## SnPdF8 (C2)
r2SCAN results
ΔE for F2 release: 1.76 eV per molecule
mass of F2 liberated in step 1 per unit mass of starting material: 5.0 %

## NiKCs2F6 (Fm-3m)
r2SCAN results
ΔE for F2 release: 4.49 eV per molecule
mass of F2 liberated in step 1 per unit mass of starting material: 4.0 %

## PdGeF8 (Imm2)
r2SCAN results
ΔE for F2 release: 1.76 eV per molecule
mass of F2 liberated in step 1 per unit mass of starting material: 5.7 %

## AgHgF4 (I4/mcm)
r2SCAN results
ΔE for F2 release: 3.43 eV per molecule
mass of F2 liberated in step 1 per unit mass of starting material: 3.0 %

## SnMn2F12 (R-3)
r2SCAN+U results
ΔE for F2 release: 2.15 eV per molecule
mass of F2 liberated in step 1 per unit mass of starting material: 8.3 %

## Ag2F5 (C2/m)
r2SCAN results
ΔE for F2 release: 1.46 eV per molecule
mass of F2 liberated in step 1 per unit mass of starting material: 6.1 %

## CrKF6 (R-3)
r2SCAN+U results
ΔE for F2 release: 1.57 eV per molecule
mass of F2 liberated in step 1 per unit mass of starting material: 9.3 %

## PbGeF8 (R-3)
r2SCAN results
ΔE for F2 release: 1.46 eV per molecule
mass of F2 liberated in step 1 per unit mass of starting material: 8.8 %

## elpasolite CuKRb2F6
r2SCAN results
ΔE for F2 release: 4.20 eV per molecule
mass of F2 liberated in step 1 per unit mass of starting material: 4.9 %

## NaCrF6 (R-3), species: F2, floor: F2 1.2
r2SCAN results
ΔE for F2 release: 1.74 eV per molecule
mass of F2 liberated in step 1 per unit mass of starting material: 10.1 %

## BiCaF7 (Cmcm)
r2SCAN results
ΔE for F2 release: 1.48 eV per molecule
mass of F2 liberated in step 1 per unit mass of starting material: 9.9 %

## cesium tetrafluoroargentate(III) (I4/mcm)
r2SCAN results
ΔE for F2 release: 2.34 eV per molecule
mass of F2 liberated in step 1 per unit mass of starting material: 6.0 %